First-principles data

Formula; Space group; Theory; Size of the Sr NMR quadrupolar coupling C_Q [MHz]; Position of the highest-frequency peak in the strontium NQR spectrum [MHz]; Principal EFG component V_zz at the Cl site [×10²¹ V/m²]; EFG asymmetry (Cl); Size of the Cl NMR quadrupolar coupling C_Q [MHz]; Position of the highest-frequency peak in the chlorine NQR spectrum [MHz]
trigonal KSrUCl6; P-31c, trigonal; r2SCAN+U; 16.3; 2.71; -3.14; 0.61; 6.20; 3.28